gaseous Hf(NEtMe)4, name: tetrakis(ethylmethylamido)hafnium (TEMAH) by r2SCAN-D4//ωB97X-D3(BJ) (remark: not checked against measurements; more diffuse functions might bind the anion more; the ion is at best metastable) => EA_adiab -0.57 eV, VDE of the anion 0.34 eV
gaseous Ir(CO)(OH2), name: aqua(carbonyl)iridium by ωB97M-V//ωB97X-D3(BJ) (remark: not checked against measurements) => EA_adiab 0.62 eV
gaseous Si(iPr)3, name: triisopropylsilicon by r2SCAN-D4//ωB97X-D3(BJ) (remark: this method's mean absolute error is over its lab check's limit) => EA_adiab 0.91 eV
gaseous ZrCl2Br, name: bromodichlorozirconium by PBE0-D3(BJ)//ωB97X-D3(BJ) (remark: not checked against measurements; a ground state's spin is unsure) => EA_adiab 1.34 eV, VDE of the anion 1.45 eV